## maricite NaFePO₄
r²SCAN+rVV10 results
magnetic moment: 0.0 μB per atom

## Hf₂InN (P6₃/mmc)
r2SCAN meta-GGA results
magnetic moment: 0.0 μB per atom

## Zr3Sb (Pm-3n)
r²SCAN+rVV10 results
magnetic moment: 0.0 μB per atom

## Ba8Zn7Tc(CO3)8F16 (P-6)
PBE0 results
remark: the magnetic order is undecided
magnetic moment: 0.0 μB per atom

## RbSr₂Nb₃O₁₀ (P4/mbm)
r2SCAN meta-GGA results
magnetic moment: 0.0 μB per atom

## Sm₂Te₃ (Pnma)
r2SCAN meta-GGA results
remark: 4f moments left out
magnetic moment: 0.0 μB per atom

## Ga₁₆BiAs₁₁P₄ (I4̄2m)
r²SCANh results
magnetic moment: 0.0 μB per atom

## Ca₇Mg(O₂)₈ (P1)
GGA-PBEsol results
magnetic moment: 0.0 μB per atom

## Ag3PTe4 (Pmn21)
r2SCAN meta-GGA results
magnetic moment: 0.0 μB per atom

## ZnTiNb₂O₈ (P2)
r2SCAN meta-GGA results
magnetic moment: 0.0 μB per atom

## HfNbB₂ (Amm2)
r²SCAN+rVV10 results
magnetic moment: 0.0 μB per atom

## K2Ca4USi4O16 (P-1)
r2SCAN meta-GGA results
magnetic moment: 0.0 μB per atom

## Rb₂₄Pb₇SnF₄₈ (P1̄)
r2SCAN meta-GGA results
magnetic moment: 0.0 μB per atom

## Y₄ZrN₅ (I4/mmm)
r2SCAN meta-GGA results
magnetic moment: 0.0 μB per atom

## PbHf2O5 (Pmmn)
r2SCAN meta-GGA results
magnetic moment: 0.0 μB per atom

## KYP₂O₇ (C2/c)
r2SCAN meta-GGA results
magnetic moment: 0.0 μB per atom

## Cu₃TaSe₂S₂ (Cmm2)
HSEsol results
magnetic moment: 0.0 μB per atom

## CuMg24Ni7O32 (P4/mmm)
r²SCAN+U results
magnetic moment: 0.0 μB per atom

## Rb₂NiO₂ (I4/mmm)
r²SCAN+rVV10 results
magnetic moment: 0.0 μB per atom

## FeNi₅ (C2/m)
r2SCAN meta-GGA results
magnetic moment: 1.1 μB per atom

## CaSn(BO₃)₂ (R3̄)
HSE06 hybrid DFT results
magnetic moment: 0.0 μB per atom

## ZrTi₂Co (P4/mmm)
r2SCAN meta-GGA results
remark: the magnetic order is undecided
magnetic moment: 0.2 μB per atom

## Cr₄Sn₃(CPO₄)(PO₄)₇ (Cm)
r²SCAN+U results
remark: the magnetic order is undecided
magnetic moment: 0.3 μB per atom

## CaHo2O4 (Fd-3m)
HSE06 hybrid DFT results
remark: 4f moments left out
magnetic moment: 0.0 μB per atom

## AcHf₂N₃ (P3̄m1)
r2SCAN meta-GGA results
magnetic moment: 0.0 μB per atom

## Ca₃Al₂O₆ (P1)
HSE06 hybrid DFT results
magnetic moment: 0.0 μB per atom

## LaPt₅Ge₂ (I4/mmm)
r2SCAN meta-GGA results
magnetic moment: 0.0 μB per atom

## Pt3Ru(SO4)4 (P-1)
r2SCAN meta-GGA results
remark: the magnetic order is undecided
magnetic moment: 0.1 μB per atom

## ordered K₀.₅Li₀.₅BiS₂ (R3̄m)
r²SCAN+rVV10 results
magnetic moment: 0.0 μB per atom

## Sc3SiTe2 (I4/mmm)
r2SCAN meta-GGA results
magnetic moment: 0.0 μB per atom

## Ca₂₄Ru₅ReO₃₆ (P3̄)
r2SCAN meta-GGA results
magnetic moment: 0.0 μB per atom

## beta-PbO
HSE06+D3 results
magnetic moment: 0.0 μB per atom